At the DFT (r2SCAN) level, ZrHf2O6 (Cm) shows an average first-shell bond length around the Hf site of 2.040 Å.